rhombohedral Ca$_2$Y$_2$Te$_5$ (calcium yttrium telluride) [R$\bar{3}$m, no. 166]
functional: DFT (r2SCAN)
electronic dielectric permittivity ε$_{el}$ (r2SCAN meta-GGA): 6.91

orthorhombic Lu$_2$ZnZrO$_6$ (lutetium zinc zirconium oxide) [Cmc2$_1$, no. 36]
functional: DFT (r2SCAN)
electronic dielectric permittivity ε$_{el}$ (r2SCAN meta-GGA): 4.35

CaAl2Si2-type As$_2$BaCd$_2$
functional: DFT (r2SCAN)
electronic dielectric permittivity ε$_{el}$ (r2SCAN meta-GGA): 11.73

Tl2PtCl6 [Fm-3m]
functional: DFT (r2SCAN)
electronic dielectric permittivity ε$_{el}$ (r2SCAN meta-GGA): 4.28